Computed values

When TaAg2Al3 in P4mm is calculated with GGA-PBEsol, the electronic DOS in a window of about ±0.2 eV centered on the Fermi energy is 0.428 states/eV per atom, the polarization-averaged intraband plasma energy is 5.050 eV, the ωp (basal plane) is 5.541 eV, the intraband plasma frequency ωp (E ∥ c) is 3.885 eV, the (ρλ)_avg over directions is 12.41 10⁻¹⁶ Ω m² and the bulk resistivity × MFP, basal plane is 10.65 10⁻¹⁶ Ω m².